Computed values

compound; space group; system; functional; computed minimum direct band gap [eV]
tetragonal ordered ZnS0.5Te0.5; P-4m2; under biaxial strain of -2% in the (001) plane; HSE06@PBE; 1.669
orthorhombic Pb2BiTaO6; Pmm2; -; rVV10; 1.526
scheelite-type silver pertechnetate; I4_1/a; ε_[001] = +2%, uniaxial; hybrid DFT (HSE06); 2.965
monoclinic Zr3SiO8; C2/m; -; GLLB-SC; 5.174